Computed values

At the rSCAN level, HfN4TaW2 [Pmm2, #25] (Pmm2 atomic arrangement with 22% mixed pairs) shows a density of states within about 0.4 eV of the Fermi level of 0.262 states/eV per atom.

According to DFT (LDA), OZr3 [R32, #155] has a density of states within about 0.4 eV of the Fermi level of 0.670 states/eV per atom.

According to DFT-PBEsol, CoIrNi2Si8 [R-3m, #166] (-1% [0001] uniaxial strain) has a density of states within about 0.4 eV of the Fermi level of 0.208 states/eV per atom, an energy relative to the unstrained cell of 1.038 meV/atom and a uniaxial stress, positive in tension of -2.615 GPa.

According to DFT-PBEsol, Ti2RuSeS2 [C2] has a density of states within about 0.4 eV of the Fermi level of 0.722 states/eV per atom.

At the DFT (LDA) level, PtSn2 [P31m, #157] shows a density of states within about 0.4 eV of the Fermi level of 0.439 states/eV per atom.

At the DFT-PBE level, Eu4HgSnS6 [P-3m1] shows a density of states within about 0.4 eV of the Fermi level of 1.046 states/eV per atom, a spin polarisation near the Fermi level of 76.61 % and a largest spin moment on one atom of 6.711 μB.

At the DFT-r2SCAN level, TiPtSe2Te2 [P3m1] (remark: doubtful: the average over energy may be far from the value at the Fermi level itself, and can even change the other way) shows a density of states within about 0.4 eV of the Fermi level of 0.345 states/eV per atom.

At the DFT-PBE level, MoN2W [C2/m, #12] (+1.6% [010] uniaxial strain) shows a density of states within about 0.4 eV of the Fermi level of 0.446 states/eV per atom.

According to RPBE, C2SiTa [P3m1, #156] (external pressure of 6 GPa) has a density of states within about 0.4 eV of the Fermi level of 0.299 states/eV per atom.

At the PW91 level, MoN3W2 [R32, #155] (R32 atomic arrangement with 58% mixed pairs) shows a density of states within about 0.4 eV of the Fermi level of 0.531 states/eV per atom.

At the rev-vdW-DF2 level, HfIr3Rh3As4 [Amm2] (-1% biaxial strain in the (100) plane) shows a density of states within about 0.4 eV of the Fermi level of 0.517 states/eV per atom, an energy relative to the unstrained cell of 1.810 meV/atom and a mean in-plane stress, positive in tension of -1.872 GPa.

At the r2SCAN+rVV10 level, CoLi6MnN4 [I222, #23] (ε_biax = +1.5% in the (001) plane) (remark: doubtful) shows a density of states within about 0.4 eV of the Fermi level of 0.411 states/eV per atom.

According to DFT-PBEsol, CuFe6Sn4 [R-3m, #166] has a density of states within about 0.4 eV of the Fermi level of 0.648 states/eV per atom, a spin polarisation near the Fermi level of -27.87 % and a largest spin moment on one atom of 2.143 μB.

According to PBE+D3(BJ), SSeTa [C2, #5] has a density of states within about 0.4 eV of the Fermi level of 0.448 states/eV per atom and an energy relative to the R3m order of -2.294 meV/atom.

According to AM05, HfO8W2Zr [P2/m, #10] has a density of states within about 0.4 eV of the Fermi level of 0.541 states/eV per atom.

At the WC level, HgPb5Se5Te [P3m1, #156] shows a density of states within about 0.4 eV of the Fermi level of 0.074 states/eV per atom.

According to DFT-PBEsol, HfN8Nb7 [P2/m, #10] has a density of states within about 0.4 eV of the Fermi level of 0.403 states/eV per atom.

At the DFT-r2SCAN level, C3HfMoTa [C2/c, #15] shows a density of states within about 0.4 eV of the Fermi level of 0.378 states/eV per atom.

According to DFT-r2SCAN, Ru3Co2NiAl6 [Cmmm] (on the lattice of Ru3NiPt2Al6) has a density of states within about 0.4 eV of the Fermi level of 0.563 states/eV per atom.

According to DFT-PBE, Al4Cu3Ni5 [P3m1, #156] (external pressure of 5 GPa) has a density of states within about 0.4 eV of the Fermi level of 0.476 states/eV per atom.

According to WC, C3Ge3Si5Ta [Pm, #6] has a density of states within about 0.4 eV of the Fermi level of 0.306 states/eV per atom.

At the WC level, CNNbW [P3m1, #156] (ε_biax = +2.4% in the (0001) plane) shows a density of states within about 0.4 eV of the Fermi level of 0.411 states/eV per atom.

At the DFT-r2SCAN level, Ni2CuSn [P3m1] (-4.5% biaxial strain in the (0001) plane, other dimensions held) shows a density of states within about 0.4 eV of the Fermi level of 0.480 states/eV per atom, an energy relative to the unstrained cell of 75.93 meV/atom and a mean in-plane stress, positive in tension of -23.51 GPa.

At the RPBE level, MoCr3O8 [Pm] shows a density of states within about 0.4 eV of the Fermi level of 0.350 states/eV per atom, a spin polarisation near the Fermi level of 67.97 % and a largest spin moment on one atom of 2.507 μB.